Calculated properties

CsRbPb2Br6 (Pmn21)
functional: r2SCAN meta-GGA
density: 4.958 g/cm³
mean distance to the nearest neighbour: 3.103 Å
lattice constant a: 4.597 Å
lattice constant b: 9.701 Å
lattice constant c: 16.70 Å
mean distance from Cs to its 9 nearest neighbours: 3.761 Å

Hf₄GeC₃ (Pm-3m, No. 221)
functional: GGA-PBEsol
bulk modulus: 205 GPa

ZrCuAuZn (F-43m, No. 216)
functional: SCAN
remark: doubtful: it includes the strain energy of another functional's geometry
formation energy: -0.5 eV/atom

CsZnGaF₆ (P312, No. 149)
functional: r²SCAN+SOC
volume: 18 Å³/atom

ZrIrBi (F-43m, No. 216)
functional: DFT-LDA
hole mass (harmonic mean over directions): 0.226 m_e
shear modulus (Hill average): 64.20 GPa
Young's modulus (Hill average): 169.5 GPa
elastic constant C11: 244.0 GPa
elastic constant C12: 114.0 GPa

ordered Ba₀.₂₅Ca₀.₇₅S (Cmmm, No. 65)
functional: r²SCAN+rVV10
volume: 25 Å³/atom

F (Fmmm)
functional: HSE06+D3
lowest optical phonon at the zone centre (negative if imaginary): -47.17 cm⁻¹

Hg₃Ga₃S₃Te₂Se (P31m, No. 157)
functional: DFT-LDA
lowest optical phonon at the zone centre (negative if imaginary): -48.58 cm⁻¹